First-principles data

## a (110) superlattice of rock-salt SrO and BaO, 2 and 1 cation planes in turn, stress-free, space group Immm, pseudocubic axes a ≤ b, single domain at 0 K and fixed strain
GGA-PBEsol results
remark: not checked against measurements
average static permittivity ⟨εs⟩: 36.6
static permittivity ε⊥ perpendicular to the layers: 29.7
static εr (E ∥ a): 37.1
b-axis static k value: 37.1
c-axis static κ: 35.6

## tetragonal (P42/nmc) ZrO2 with Y on 12.5% of the cation sites, Ge on 6.25% of the cation sites and compensating vacancies on 3.12% of the O sites, stress-free, one quasi-random Zr26Y4Ge2O62 cell
r²SCAN results
remark: the same calculation in r2SCAN+rVV10 missed its lab check; the tetragonal cell is distorted, and is tetragonal only on average
average clamped static dielectric constant: 34.4
minimum principal static dielectric constant (clamped, constant strain): 28.5
middle principal static relative permittivity at fixed strain: 36.3
highest principal component of the static clamped-strain permittivity: 38.2

## indium-doped HfO₂ in the polar Pca2_1 phase, In on 6.25% of cation sites with compensating V_O on 1.56% of O sites, (001) layer biaxially strained by -2%, one Hf₃₀In₂O₆₃ quasirandom cell, no configurational averaging
r²SCAN results
remark: not checked against measurements
average clamped static dielectric constant: 19.8
ε⊥ (static, normal to the film plane, fixed strain): 21.3
average high-frequency dielectric constant ε∞: 4.68
ε11^S (static, a = long axis): 17.5
εb at fixed strain (static): 20.5
εc at fixed strain (static, polar axis): 21.3

## HfO₂ (polar orthorhombic, No. 29) doped with Y and Ta on 6.25% and 6.25% of the cation sites respectively, (001) layer biaxially strained by 0%, one Hf₂₈Y₂Ta₂O₆₄ quasirandom cell, no configurational averaging
r²SCAN results
remark: not checked against measurements
average clamped static dielectric constant: 22.4
ε⊥ (static, normal to the film plane, fixed strain): 22.8
average high-frequency dielectric constant ε∞: 4.73
ε11^S (static, a = long axis): 19.8
εb at fixed strain (static): 24.7
εc at fixed strain (static, polar axis): 22.8

## Gd,Ti-codoped polar orthorhombic (Pca2_1) Hf₀.₅Zr₀.₅O₂ with Gd on 12.5% and Ti on 6.25% of the cation sites and compensating vacancies on 3.12% of the O sites, no applied stress, one SQS realization with cell contents Hf₁₃Zr₁₃Gd₄Ti₂O₆₂
r²SCAN+rVV10 results
remark: the polar phase is strongly distorted
average clamped static dielectric constant: 24.7
ε11^S (static, a = long axis): 21.4
εb at fixed strain (static): 25.5
εc at fixed strain (static, polar axis): 27.1

## P42/nmc-phase ZrO₂ whose cation sites are 6.25% Ga and whose O sites are 1.56% vacant, the vacancies compensating the dopant, Zr₃₀Ga₂O₆₃ SQS supercell, one configuration, matched to the polar phase's (111) plane at -3% biaxial strain, own lowest-energy orientation
r²SCAN results
remark: the same calculation in r2SCAN+rVV10 missed its lab check; the tetragonal cell is distorted, and is tetragonal only on average
average clamped static dielectric constant: 29.5
static permittivity normal to the film at fixed strain, with its fourfold axis at about 55° to the film's normal: 31.8
minimum principal static dielectric constant (clamped, constant strain): 17.8
middle principal static relative permittivity at fixed strain: 31.7
highest principal component of the static clamped-strain permittivity: 39.1

## polar orthorhombic (Pca21) HfO2 with Te on 3.12% of the cation sites, stress-free, one quasi-random Hf31TeO64 cell
GGA-PBEsol results
average clamped static dielectric constant: 23.2
ε11^S (static, a = long axis): 21.2
εb at fixed strain (static): 25.6
εc at fixed strain (static, polar axis): 22.8

## O-deficient orthorhombic Pca2_1 ZrO₂ with uncompensated vacancies on 3.12% of the O sites, Zr₃₂O₆₂ supercell, zero stress
r²SCAN+rVV10 results
remark: not checked against measurements
average clamped static dielectric constant: 25.0
average high-frequency dielectric constant ε∞: 5.51
ε11^S (static, a = long axis): 21.8
εb at fixed strain (static): 26.7
εc at fixed strain (static, polar axis): 26.5

## P42/nmc-phase ZrO₂ whose cation sites are 6.25% In and whose O sites are 1.56% vacant, the vacancies compensating the dopant, Zr₃₀In₂O₆₃ SQS supercell, one configuration, matched to the polar phase's (111) plane at -2% biaxial strain, own lowest-energy orientation
GGA-PBEsol results
remark: the same calculation in r2SCAN+rVV10 missed its lab check; linear only in small fields
average clamped static dielectric constant: 42.7
static permittivity normal to the film at fixed strain, with its fourfold axis at about 55° to the film's normal: 54.0
minimum principal static dielectric constant (clamped, constant strain): 20.4
middle principal static relative permittivity at fixed strain: 40.4
highest principal component of the static clamped-strain permittivity: 67.2

## ZrO₂ with the monoclinic P21/c crystal structure, polar-phase (111) in-plane lattice, ε∥ = +1%, this phase in its lowest-energy epitaxial orientation
DFT-LDA results
remark: not checked against measurements
average clamped static dielectric constant: 20.8
static εzz at fixed strain, z along the film normal, the long axis at about 55° and the twofold axis at about 55° to z, and z within the obtuse angle: 21.7
average high-frequency dielectric constant ε∞: 5.50
minimum principal static dielectric constant (clamped, constant strain): 18.4
middle principal static relative permittivity at fixed strain: 21.2
highest principal component of the static clamped-strain permittivity: 22.8

## strontium-doped HfO₂ in the polar Pca2_1 phase, Sr on 3.12% of cation sites with compensating V_O on 1.56% of O sites, (111) layer biaxially strained by +3%, one Hf₃₁SrO₆₃ quasirandom cell, no configurational averaging
GGA-PBEsol results
remark: not checked against measurements
average clamped static dielectric constant: 27.7
ε⊥ (static, normal to the film plane, fixed strain): 25.2
average high-frequency dielectric constant ε∞: 5.05
ε11^S (static, a = long axis): 22.8
εb at fixed strain (static): 29.5
εc at fixed strain (static, polar axis): 30.7

## polar orthorhombic (Pca21) HfO2 with Ce on 3.12% of the cation sites, stress-free, one quasi-random Hf31CeO64 cell
r²SCAN results
average clamped static dielectric constant: 22.2
ε11^S (static, a = long axis): 19.7
εb at fixed strain (static): 24.3
εc at fixed strain (static, polar axis): 22.8